First-principles data

r2SCAN gives a Ge dangling bond (backed by two Si and one Ge) with B in place of the Ge near the interface of SiO2 on relaxed Si0.5Ge0.5(001) (d_int = 0.9 Å (in Si0.5Ge0.5, from interface #1)) (remark: one site in one model; the same calculation in HSE06 missed its lab check) a 0/-1 trap level above the Si0.5Ge0.5 valence band edge of 0.24 eV.